Calculated properties

At the HSE level, Mn2FeAlO6 (manganese iron aluminum oxide) (space group P1, #1) shows a calculated minimum direct band gap of 1.80 eV.
At the HSE level, Au2SrGeS4 (space group I222, #23) shows a calculated minimum direct band gap of 1.81 eV, a calculated Eg^SOC of 1.43 eV and a calculated minimum direct band gap with spin-orbit coupling of 1.76 eV.